First-principles data

At the DFT-PBE level, a neutral missing Ta atom in M'-YTaO<sub>4</sub> (P2/c) (24-atom simulation cell, with respect to the elemental phases) shows an energy of formation of 17.11 eV.